Calculations on Zn on Sn's site in free-standing monolayer 1T-SnS2 with dielectric-dependent range-separated hybrid r2SCAN (remark: the same atoms are lower as another defect; one charge is never the lowest in HSE06 (negative U); an unsure charge correction; such values missed their lab check) yield a transition level above valence band (+2/+1) of 1.20 eV, a transition level below conduction band (+2/+1) of 2.38 eV and a transition level relative to the vacuum level (+2/+1) of -6.83 eV.

Calculations on a Zn atom (bonded to 5 O; to 4 O without the defect; 3.43 Å from the defect) at an O vacancy holding one H (charge -1; as H on metal; the missing O was bonded to 2 Ga and 2 Zn; nearest metals Ga at 1.3 Å, Zn at 1.8 Å, Zn at 2.0 Å, Zn at 3.1 Å and Ga at 3.6 Å) in a-InGaZnO (In:Ga:Zn = 1:3:6) with r2SCAN (remark: such values missed their lab check; a learned potential made the glass; metals trap two of the electrons, and in HSE06 such forms are almost never as stable as charge +1; includes a lasting rearrangement of the glass) yield a quadrupole coupling C_Q of ⁶⁷Zn of 17.6 MHz and a field-gradient asymmetry η of 0.31.

Calculations on a shorted capacitor of tetragonal (P4mm) BaTiO3 (001) between Pt(001) electrodes (9 cation planes thick, ending in TiO2, fcc Pt strained to fit the film, abrupt single-domain model, polarity named as it started) with RPBE on r2SCAN+rVV10 geometries (remark: not checked against measurements; the film is so thin that its interfaces distort its middle; the film lost most of its polarization as it relaxed; carriers spilled into the film in r2SCAN+rVV10, so barriers and fields reflect a pinned band edge, not the interface) yield an out-of-plane electric field in the film (negative if it opposes the polarization) of -0.3 MV/cm.

Calculations on an antipolar o-HfO2 (010) film (Pbca, freestanding, 6 cation layers thick) (indexed on a 10.0 × 5.2 × 5.0 Å cell, bare) with r2SCAN+rVV10 (remark: the same calculation in HSE06 missed its lab check; the k-mesh can miss a band edge) yield an ionisation energy (from the bulk band edge, mean of both faces) of 9.29 eV.

Calculations on the reaction Y(HCOO)2* + HCOOH(g) → Y(HCOO)3* + H* (on O) at a top Y atom (originally bonded to 5 O) on pristine bixbyite Y2O3(111) surface (1.94 nm² cell) with r2SCAN+rVV10 (remark: not checked against measurements; a state may be metastable) yield a reaction energy of the ligand's uptake of -1.86 eV.

Calculations on aqueous Ge–Ge hydrolysis of the germanium model cluster Ge(GeH3)2F–GeH3 (3 further explicit waters, in pure water, direct path with no adduct) with B3LYP-D4/C-PCM (remark: this method missed its lab check; a lower path may exist; ωB97M-V's barriers for Ge and SiGe are far above those from measured etch rates) yield a Gibbs energy rise at 25 °C (between the two points that set ωB97M-V's barrier) of 158.6 kJ/mol.

With r2SCAN + T-matrix and Boltzmann transport, we obtain for a tantalum-for-tin substitution (Ta(Sn)) in cassiterite (SnO2) (charge +1, no free-carrier scattering, averaged over directions) (remark: this method missed its lab check on dopants that give free carriers; the defect's scattering is probably a little low) a lattice thermal conductivity at 300 K (1e17 defects/cm³) of 47.1 W/(m K), a lattice thermal conductivity at 300 K (1e18 defects/cm³) of 47.0 W/(m K), a lattice thermal conductivity at 300 K (1e19 defects/cm³) of 45.5 W/(m K), a lattice thermal conductivity at 300 K (1e20 defects/cm³) of 37.1 W/(m K) and a lattice thermal conductivity at 300 K (1e21 defects/cm³) of 20.1 W/(m K).

Calculations on a shorted SrRuO3(001)/BaTiO3(001)/SrRuO3(001) MFM stack (tetragonal P4mm ferroelectric, SrO electrode termination) (17 cation planes thick, ending in TiO2, at -0.6% biaxial strain, cubic perovskite SrRuO3 strained to fit the film, abrupt single-domain model, planes counted from the interface that the polarization points away from) with r2SCAN+rVV10 (remark: not checked against measurements) yield a mean cation Bader charge in cation plane 1 of 2.30 e, a mean cation Bader charge in cation plane 2 of 1.56 e, a mean cation Bader charge in cation plane 3 of 2.30 e, a mean cation Bader charge in cation plane 4 of 1.56 e, a mean cation Bader charge in cation plane 5 of 2.30 e and a mean cation Bader charge in cation plane 6 of 1.56 e.

Calculations on a-In-Ga-O (In:Ga = 3:1) containing an O_i defect (at a site where it rests at charge 0 as a peroxide ion, with O bonded to Ga at 2.03 Å, Ga at 2.03 Å, In at 2.22 Å, and O bonded to In at 2.25 Å, In at 2.29 Å, Fermi level at the conduction band minimum, against ½O2) with DD-PBE0 (remark: a learned potential made the glass; not checked against measurements, and a related check on crystals missed; a single hole may be bound too weakly; one site in one model) yield a formation energy (charge -1) of 0.44 eV.

With r2SCAN, we obtain for La on Au's site at the top of the slip by 1/6[11-2] on (111) in Au (Fm-3m) a Bader charge of La (on the site nearest the fault plane) of 1.66 e, a distance from La to its nearest atom (on the site nearest the fault plane) of 3.002 Å, a Bader charge of La (far from the fault) of 1.64 e, a distance from La to its nearest atom (far from the fault) of 3.002 Å and a relaxation volume (far from the fault) of 16.6 Å³.

With G0W0@PBEsol on r2SCAN+rVV10 geometries, we obtain for MgO (halite structure) ((111) film at +2% biaxial strain, space group R-3m) (remark: not checked against measurements) a theoretical band gap of 7.27 eV.

Calculations on a Ga atom (neighbours O at 1.80, 1.84 and 1.86 Å; H at 1.60 Å; nearest metal In at 2.83 Å; 1.6 Å from the defect) at an O vacancy holding one H (charge +1; as H on metal; the missing O was bonded to 2 Ga and 1 Zn; nearest metals Ga at 1.7 Å, Ga at 1.9 Å, Zn at 2.0 Å, In at 3.2 Å and Zn at 3.4 Å) in amorphous In-Ga-Zn oxide (In:Ga:Zn = 1:1:2) with LAK ΔSCF on r2SCAN geometries (remark: not checked against measurements; a learned potential made the glass; without the cell's charged background, about 0.2 eV higher per unit of positive charge) yield a core-level Ga 2p binding-energy shift (relative to its element's mean in the defect-free film) of 0.17 eV.

Calculations on the reaction Ti(N(CH3)2)4* → Ti(N(CH3)2)3* + N(CH3)2* on Al-terminated γ-TiAl(110) with harmonic transition-state theory on optB88-vdW//rev-vdW-DF2 (remark: the same calculation in rev-vdW-DF2 missed its lab check on barriers) yield a log10 of the forward rate constant in s⁻¹ (200 °C) of 10.9, a log10 of the forward rate constant in s⁻¹ (300 °C) of 11.0, a log10 of the forward rate constant in s⁻¹ (400 °C) of 11.2, a log10 of the backward rate constant in s⁻¹ (300 °C, per site at unit coverages) of 0.6 and a log10 of the reaction probability per collision from the gas (300 °C) of 0.0.

Calculations on a surface Al atom (bonded to 4 O, and to O of the adsorbate; 1.5 Å below the adsorbate-free surface's top heavy atom) beside reacted HCHO (turned into CH3O2 (with OH from the slab, on Al)) on amorphous Al2O3 surface with OH at an areal density of 7.2 nm⁻² (coverage 0.90 per nm²) with r2SCAN on r2SCAN+rVV10 geometries (remark: one small patch, and a learned potential made the glass; the surface is metastable, as it has a lower form; other products may be lower) yield a Bader charge of Al (ground state) of 2.50 e and a Bader charge of Al (with the core hole, counting its charge) of 2.95 e.

With r2SCAN-D4/SMD//B3LYP-D4 with no outer waters and a literature proton hydration energy, we obtain for the aqueous half-reaction [Ru(NH3)5(H2O)]³⁺ + e⁻ ⇌ [Ru(NH3)5(H2O)]²⁺ (remark: the same calculation in ωB97M-V/SMD missed its lab check; the method's mean absolute error on like measurements is 0.26 V) a standard reduction potential vs SHE of -0.03 V.

With PBEsol, we obtain for the 8-formula-unit BaTiO3 perovskite supercell with 1 Y substituted for Ti and 1 F for O (lowest arrangement found, stress-free, space group P1, pseudocubic axes a ≤ b ≤ c) (remark: not checked against measurements; the cell is polar, so this may be a frozen ferroelectric's response; includes local shifts around the defects) an ionic polarization from formal charges of 16.8 μC/cm².

Calculations on the reaction O-H* + benzaldehyde → O-(benzaldehyde·H)* on a-SiO2 slab with 4.1 surface OH per nm² (1.45 nm² cell) with ωB97M-V//r2SCAN+rVV10 (remark: r2SCAN+rVV10 missed its lab check on barriers; one patch of a glass that a learned potential made; the slab has a lower form) yield an activation barrier (from the adsorbed state) of 1.54 eV and a transition-state energy (relative to the separated reactants) of 0.23 eV.

Calculations on 1/3[1-100](0001) slip in Ge (P63/mmc) (in the glide set) with r2SCAN (remark: not checked against measurements) yield a unstable stacking fault energy (relaxed only along the normal) of 1632 mJ/m², a fraction of the slip at the energy's maximum (relaxed only along the normal) of 0.5, a greatest restoring stress (relaxed only along the normal) of 23.45 GPa and a fault energy after the whole slip (relaxed only along the normal) of -55.2 mJ/m².

Calculations on the clean, flat bcc Mo(210) surface (primitive surface cell) with r2SCAN + Boltzmann transport (remark: this method missed its lab check) yield a diffuseness 1 - p of electron scattering (share of drift momentum lost, 0 if specular) of 0.766, an added resistivity times thickness per surface of a thick film (averaged over current directions) of 9.08 μΩ cm nm, an added resistivity times thickness per surface of a thick film (current along [001]) of 8.70 μΩ cm nm, an added resistivity times thickness per surface of a thick film (current along [1-20]) of 9.45 μΩ cm nm, a diffuseness 1 - p of electron scattering (share of drift momentum lost, 0 if specular) (before relaxation) of 0.704 and an added resistivity times thickness per surface of a thick film (if it were fully diffuse) of 11.85 μΩ cm nm.

Calculations on the aqueous cleavage of the Si-O bond of Si(OH)3-OSi(OH)3 (a cluster model of SiO2) by HF2⁻ (4 further explicit waters, etchant at 1 mol/L, associative path) with LC-ωPBE-D3(BJ)/SMD//B3LYP-D4 (remark: this method missed its lab check; the change with temperature is unreliable) yield a log10 of the Eyring rate per bond in s⁻¹ (80 °C, 1 mol/L of etchant) of 5.2.

With rev-vdW-DF2, we obtain for SiFCH3* → SiCH3* + F* on Ru(0001) a Si-F distance in the transition state (breaking bond) of 2.52 Å, a magnitude of the transition state's imaginary frequency (rigid slab) of 136 cm-1, a net Bader charge on the adsorbate in the transition state of 0.03 e and a zero-point correction to the forward barrier of -0.02 eV.

With B2GP-PLYP-D3(BJ)//ωB97X-D3(BJ), we obtain for the gas-phase reaction e + NbBr5 → NbBr4 + Br⁺ + 2e (remark: not checked against measurements) a thermochemical threshold energy at 0 K of 14.06 eV.

With CCSD(T)//ωB97X-D3(BJ), we obtain for the gas-phase dissociative ionization e⁻ + Hacac → CH3C(OH)CHCO + CH3⁺ + 2 e⁻ (parent molecule: acetylacetone (enol)) a thermochemical threshold energy at 0 K of 13.58 eV.

With PBEsol on HSE06 geometries, we obtain for a boron-for-silicon substitution paired with a phosphorus-for-silicon substitution (B(Si)–P(Si)) in β-Si3N4 (charge +1, spin 1/2, about C1 symmetry, nucleus: N with 1 B at 1.71 Å and 2 Si at 1.82 Å, with the most spin) an isotropic ¹⁴N hyperfine coupling a of 16.3 MHz, an axial ¹⁴N hyperfine coupling b (A∥ = a + 2b) of 24.8 MHz, a quadrupole coupling eQVzz/h of ¹⁴N of 1.26 MHz and a net spin on the atom (in its Voronoi cell) of 0.501 electrons.

With PBEsol, we obtain for B migration by the interstitial mechanism in rutile GeO2 (P42/mnm) (path: the lowest for long-range travel along one line, charge +3) (remark: not checked against measurements) a migration barrier of 1.05 eV, a migration volume (positive if pressure raises the barrier) of 1.7 Å³, a slope of the migration barrier with tensile biaxial strain in the (001) plane of -82 meV/%, a slope of the migration barrier with tensile strain under uniaxial stress along [100] (minimum over orientations) of -58 meV/% and a slope of the migration barrier with tensile strain under uniaxial stress along [100] (maximum over orientations) of 17 meV/%.

With B2GP-PLYP-D3(BJ)//ωB97X-D3(BJ), we obtain for the gas-phase DEA reaction TaCl4(NH2) + e⁻ → TaCl3(NH2) + Cl⁻ (remark: not checked against measurements) a thermochemical threshold energy at 0 K of 0.51 eV.

With ωB97X-D3(BJ), we obtain for the TS of the addition reaction MoO2Br2(g) + Si2H6(g) → MoO(SiH3O)(SiH3)Br2(g) (singlet path) a magnitude of the imaginary frequency of 388 cm-1, a Mo-Si distance (additional bond between the two reactants) of 2.86 Å, a Mo-Si Mayer bond order (additional bond between the two reactants) of 0.24 and a total Hirshfeld charge on the first reactant's atoms of -0.05 e.

With CCSD(T)//ωB97X-D3(BJ), we obtain for the gas-phase ion-pair formation e⁻ + InFBr → InF⁺ + Br⁻ + e⁻ (remark: not checked against measurements) a thermochemical threshold energy at 0 K of 7.98 eV.

Calculations on the gas-phase dissociative electron attachment e⁻ + AlMe3(NMe3) → AlMe2(NMe3) + CH3⁻ with PBE0-D3(BJ)//ωB97X-D3(BJ) (remark: not checked against measurements) yield a thermochemical threshold energy at 0 K of 3.59 eV.

With r2SCAN+rVV10, we obtain for the reaction [C2H3O2]* + RuCp2 → C5H5* + [C2H3O2]Ru(C5H5)* (RuCp2 = bis(cyclopentadienyl)ruthenium) at a full inhibitor layer of acetic acid (bound by AcOH → C2H3O2* + ½ H2; 5.6 per nm²) on bare TiN(100) surface (1.78 nm² cell) (remark: not checked against measurements; from a constrained structure, not a true saddle) a transition-state energy (relative to the separated reactants) of 3.51 eV and an activation barrier (from the adsorbed state) of 4.06 eV.

Calculations on a self-supporting film (orientation (100), thickness 0.71 nm) of CoSi2 (Fm-3m) (5 atomic layers, both faces Si-terminated, with 7.1 F atoms/nm² adsorbed in an ordered layer on the top face, 300 K, current along [001]) with PBEsol on rescaled r2SCAN geometries (remark: not checked against measurements) yield a ballistic conductance per width of 6.76 G₀/nm, a ballistic conductance per cross-sectional area of 0.739 ×10¹⁵ S/m², a ratio to the bulk's ballistic conductance per area of 0.917, a ratio to the bulk's conductivity (at the same constant relaxation time) of 0.630 and a ratio to the clean film's ballistic conductance (along the same crystal direction) of 0.905.

With r2SCAN, we obtain for a free-standing 1.11 nm thick (111) film of Ir (Fm-3m) (5 atomic layers, 300 K, current along [1-21]) (remark: not checked against measurements; its moments are unsure) a ballistic conductance per width (Fermi level shifted by -0.2 eV) of 25.7 G₀/nm, a ballistic conductance per width (Fermi level shifted by -0.1 eV) of 26.0 G₀/nm, a ballistic conductance per width (Fermi level shifted by +0.1 eV) of 25.1 G₀/nm and a ballistic conductance per width (Fermi level shifted by +0.2 eV) of 23.7 G₀/nm.